Calculated properties

formula  system  theory  remark  thermodynamic charge-state transition energy (0/-2) measured from the valence band top of amorphous Al₂O₃ [eV]
interstitial O near the interface of amorphous Al2O3 on amorphous SiO2  5.6 Å into the amorphous SiO2 from interface 1, bonded to 1 O + 1 Si at charge +1, bonded to 2 Si at charge -2  TASK  one site in one model; not converged with the cell's size; the same calculation in HSE06 missed its lab check  2.59